{"formula": "Tc2P3", "sg": "C2/m", "xc": "r²SCAN", "minimum Drude plasma frequency over polarization directions [eV]": 1.77}